Calculated properties

| crystal | space group | method | mean Bader basin volume V_Bader of Ba [Å³] | mean Bader basin volume V_Bader of Mg [Å³] | mean Bader basin volume V_Bader of Zn [Å³] | mean Bader basin volume V_Bader of Al [Å³] |
|---|---|---|---|---|---|---|
| Ba2Mg6ZnAl | R-3m | r²SCAN | 34.9 | 15.0 | 61.8 | 71.0 |